Calculated properties

Ba(AsF₆)₂ (P1), Hᵢ center by r²SCAN+rVV10 with HSE06 band edges (remark: further charges may be stable) → emission FWHM at 300 K for hole capture in charge state -1 0.82 eV